First-principles data

low quartz (SiO2), N_O, charge +1, spin 1, about C1 symmetry, nucleus: Si with 3 O at 1.58 to 1.59 Å and 1 N at 1.81 Å, 1.81 Å from the atom with the most spin | r²SCAN on HSE06 geometries (remark: HSE06, which gave the structure, may spread the hole too far) | integrated spin magnetization in the atom's Voronoi volume -0.015 electrons
diamond cubic Si, Au_Si, charge +1, spin 1, about Cs symmetry, nucleus: Si with 4 Si at 2.35 to 2.36 Å, 5.91 Å from the atom with the most spin, mean of 3 alike | DFT-HSE06 (remark: the ground state is unsure) | integrated spin magnetization in the atom's Voronoi volume 0.032 electrons | net s-electron spin within the atom's projector augmented-wave sphere 0.002 electrons | atomic p spin population ρp (PAW sphere) 0.013 electrons | d-orbital spin population in the atom's PAW sphere 0.001 electrons